Computed values

Crystal; System; Functional; Remark; Result
hydroxylated α-Al2O3(0001) surface with 15.3 bridging OH groups per nm²; "C atom (in C2H5Ga; bonded to 3 H and C) of the adsorbed product of the step O-H* + O-GaEt2* → (O)2GaEt* + C2H6 (earlier: GaEt3 binds at O-H and loses Et as C2H6), coverage = 0.73/nm2"; HSE06 ΔSCF on r2SCAN+rVV10 geometries; "its lab check passed, but had no case like this; the product may have lower forms"; C 1s binding energy (referenced to the vacuum level of the adsorbate-free surface, calibrated to one measured line) 289.48 eV
α-quartz SiO2(10-10) with 7.6 vicinal silanols per nm²; "C atom (in C5H16NSi, which has no bond to the surface; bonded to 3 H and Si; C-Si 1.85 Å; one of 2 alike) of reacted SiMe3(NMe2) (turned into C5H16NSi (with H from the slab, with no bond to the surface)), coverage 0.76 per nm²"; PBEsol ΔSCF on r2SCAN+rVV10 geometries; "its lab check passed, but had no case like this; other products may be lower"; C 1s binding energy (referenced to the vacuum level of the adsorbate-free surface, calibrated to one measured line) 290.41 eV
F-terminated m-HfO2(-111) (18.3 F nm⁻²); "C atom (bonded to 3 H and C; C-C 1.52 Å) of intact adsorbed Hf(NEtMe)4, coverage = 0.76/nm2"; PBEsol ΔSCF on r2SCAN+rVV10 geometries; "its lab check passed, but had no case like this; the surface is metastable, as it has a lower form; a bond of the surface opens"; C 1s binding energy (referenced to the vacuum level of the adsorbate-free surface, calibrated to one measured line) 291.68 eV
clean (110) surface of molybdenum; "C atom (bonded to 3 H and C; C-C 1.51 Å) of intact adsorbed Ru(EtCp)2, coverage = 0.89/nm2"; RPBE ΔSCF on r2SCAN+rVV10 geometries; "its lab check passed, but had no case like this; partly dissociated, with a bond stretched by over 18%"; C 1s binding energy (referenced to the Fermi level, calibrated to one measured line) 284.81 eV
β-Si3N4 (10-10) surface without adsorbates; "C atom (in CH3Ga; bonded to 3 H and Ga) of reacted GaMe3 (split into CH3Ga (on N) and 2 × CH3 (on Si)), coverage = 0.76/nm2"; HSE06 ΔSCF on r2SCAN+rVV10 geometries; "its lab check passed, but had no case like this; other products may be lower"; C 1s binding energy (referenced to the vacuum level of the adsorbate-free surface, calibrated to one measured line) 290.62 eV
Ru(0001), with a quarter layer of O in hcp hollows (2×2); "C atom (in C8H20N2Si; bonded to 2 H, N and C; C-N 1.47 Å, C-C 1.52 Å; one of 2 alike) of reacted SiH2(NEt2)2 (split into C8H20N2Si (on O and Ru) and 2 × H (on Ru)), coverage 0.57 per nm²"; RPBE ΔSCF on r2SCAN+rVV10 geometries; "its lab check passed, but had no case like this; other products may be lower"; C 1s binding energy (referenced to the Fermi level, calibrated to one measured line) 285.43 eV